DFT results

When a free-standing (100) slab of polar orthorhombic (Pca21) Hf0.5Zr0.5O2 with 6 cation layers (polar axis c, Hf and Zr in alternate planes, with 1 × (O replaced by 2 F) on each face per 26 Å² cell) is calculated with HSE06 on r2SCAN+rVV10 geometries (remark: this method missed its lab check; the k-mesh can miss a band edge), the IP (bulk VBM, P⁺ surface) is 8.91 eV and the E_vac − E_VBM(bulk) at the negative polar surface is 9.11 eV. We ran r2SCAN+rVV10 on a free-standing ZrO2 slab (parent phase: monoclinic P21/c, orientation: (110), cation layers: 8) (with 5 H2O taken up on each face per 39 Å² cell) (remark: the same calculation in HSE06 missed its lab check; some molecules are loosely bound and turn easily; sensitive to the arrangement of H; the k-mesh can miss a band edge) and found that its ionization energy from the bulk VBM averaged over both surfaces is 6.76 eV. When a free-standing (100) film of 8 cation layers cut from tetragonal (P42/nmc) HfO2 (indexed on a 3.6 × 3.6 × 5.2 Å cell, with 4 H2O taken up on each face per 37 Å² cell) is calculated with one-shot HSE06 on r2SCAN+rVV10 orbitals and geometries (remark: not checked against measurements; it may have no barrier to the lower form; some molecules are loosely bound and turn easily; sensitive to the arrangement of H; only metastable; the k-mesh can miss a band edge), the ionization energy of the surface with the higher vacuum level is 8.00 eV, the ionization energy of the surface with the lower vacuum level is 7.42 eV, the E_vac − E_CBM at the surface with the higher vacuum level is 1.88 eV, the electron affinity χ at the face with the lower vacuum level is 1.29 eV and the calculated band gap E_g (counting any surface states) is 6.12 eV.